Calculated properties

amorphous SiO2 after drying, with exposed, strained Si and a free OH coverage of 1.4 per nm², reaction O-H* + Hf(NEtMe)4 → O-Hf(NEtMe)3* + HNEtMe (Hf(NEtMe)4 = tetrakis(ethylmethylamido)hafnium), 1.45 nm² cell, gas at 10 Pa
functional: transition-state theory on rev-vdW-DF2//r²SCAN+rVV10
remark: this method missed its lab check on sticking probabilities; no saddle was found; one patch of a glass that a learned potential made; the path is probably at a poor site; the slab has a lower form; with estimated vibrations
log10 of the net rate per site in s⁻¹ at 150 °C, ignoring competing reactions: -2.4
log10 of the net rate per site in s⁻¹ at 250 °C, ignoring competing reactions: 0.7
log10 of the net rate per site in s⁻¹ at 350 °C, ignoring competing reactions: 2.8
log10 of the net rate per site in s⁻¹ at 450 °C, ignoring competing reactions: 3.8